DFT results

Compound	Space group	Method	Bare Drude plasma energy [eV]	Smallest principal Drude plasma energy ħω_p [eV]	Lowest volume plasmon energy Ep [eV]	Plasmonic FOM (−Re ε/Im ε) at 633 nm	Solar absorptivity of the opaque material [%]	VLT (10 nm film) [%]
tetragonal AlPt₅Zn₄	P4/mmm	r²SCAN	7.15	6.39	16.28	0.44	35	34